First-principles data

Within r²SCAN, monoclinic RuCoNi$_2$ (Cc, monoclinic) (uniaxially strained by -2.4% along [100]) is found to have a computed bandgap of 0.00 eV.
Within r²SCAN+SOC, cubic C (carbon) (Fd-3m, cubic) is found to have a computed bandgap of 4.36 eV. Experimentally, C (Fd-3m) has a band gap of 5.5 eV (diamond, bulk).